DFT results

Calculations on the Ba-Pt-Zn compound BaPtZn [#194] with sX-LDA yield a DOS within ~0.4 eV of EF of 0.366 states/eV per atom.

With HSE, we obtain for a cobalt-on-palladium substitution (14-fold site) in magnesium yttrium palladium phosphide (MgYPd5P2) [#123] (site fraction 1/20) a DOS within ~0.4 eV of EF of 0.222 states/eV per atom, an electron spin polarization in an energy window around EF of -0.66 %, a total spin moment per cell of 1.951 Bohr magnetons and a largest atomic spin magnetic moment of 2.092 Bohr magnetons.

With HISS, we obtain for the Mg-Hf-Ni compound MgHfNi4 [#216] a DOS within ~0.4 eV of EF of 0.435 states/eV per atom.

Calculations on the Zr-V-Fe compound Zr2VFe3 [#194] with GGA-PBEsol yield a DOS within ~0.4 eV of EF of 1.158 states/eV per atom, an electron spin polarization in an energy window around EF of -14.28 %, a VRH shear modulus G of 52.88 GPa, a Hill-averaged Young's modulus of 143.5 GPa, a c11 of 289.5 GPa and a c12 of 138.1 GPa.

Calculations on the (001) facet of strontium silver telluride (SrAg2Te2) [#15] (thickness t = 6.8 Å) with HISS yield a CBM depth below vacuum of 3.24 eV.

Calculations on MgZn2O3 [P-3m1] with DFT-LDA (remark: doubtful: it includes the strain energy of another functional's geometry) yield a ΔHf of -2.20 eV atom⁻¹.

Calculations on a selenium-on-carbon substitution (site 4 of 5) in niobium tungsten carbide (Nb4W2C5) [#5] (site fraction 1/15) with HSE yield a DOS within ~0.4 eV of EF of 0.329 states/eV per atom.

With PBEsol+DMFT, we obtain for the (100) facet of Fe-Sn compound Fe5Sn [#12] (thickness t = 14.3 Å) a maximum long-time d-shell magnetic moment in the paramagnetic phase of 2.543 Bohr magnetons and a largest instantaneous d-shell magnetic moment of 2.745 Bohr magnetons.